Within r2SCAN+rVV10, Cs<sub>3</sub>Pr<sub>2</sub>DyS<sub>6</sub> (cesium praseodymium dysprosium sulfide) in #12 (remark: 4f levels left out) is found to have a computed least direct gap of 2.65 eV.

Within r²SCAN, intermetallic Hf<sub>5</sub>In<sub>2</sub>Al in #139 is found to have an electrons per atom (filled shells, Hf 5d) of 3.1, a band centre from the Fermi level (filled shells, Hf 5d) of -1.68 eV, an electrons per atom (filled shells, In 5s) of 1.0, a band centre from the Fermi level (filled shells, In 5s) of -6.27 eV, an electrons per atom (filled shells, In 5p) of 2.3 and a band centre from the Fermi level (filled shells, In 5p) of -3.16 eV.

Within r2SCAN+rVV10, Cs3Rb2H5 in C2/m is found to have a hole mass (at 9° from a) of 0.95 m_e, a hole mass (at 9° from the normal to the ab plane) of 2.6 m_e and a hole mass (along b) of 11 m_e.

Within r2SCAN with spin–orbit coupling, monoclinic KZnNpO5 in No. 15 is found to have a valence spin splitting of 0.00 meV, a valence spin splitting coefficient α of 0.00 eV Å, a conduction spin splitting of 0.00 meV and a conduction spin splitting coefficient α of 0.00 eV Å.